We ran rev-vdW-DF2 with HSE06 band edges on a Sc_B center in h-boron nitride (each chemical potential set to the energy per atom of the pure element) (remark: not converged with the cell's size; not checked against measurements) and found that its formation energy with Fermi level in mid gap is 2.50 eV and its most stable charge with Fermi level in mid gap is 0.00 e.